Q: What does r²SCAN give for an O atom (bonded to 2 In, 1 Ga and 1 Zn; to 1 In, 1 Ga and 1 Zn without the defect; 3.55 Å from the defect) at an O vacancy (charge +2; the missing O was bonded to 1 Ga and 2 Zn; nearest metals Zn at 2.0 Å, Zn at 2.0 Å, Ga at 2.6 Å, Ga at 2.9 Å and In at 3.7 Å) in a-InGaZnO<sub>4</sub> (remark: such values missed their lab check; a learned potential made the glass; includes a lasting rearrangement of the glass)?
A: The ¹⁷O QCC (C_Q) is -2.00 MHz and the electric-field-gradient (EFG) asymmetry η is 0.67.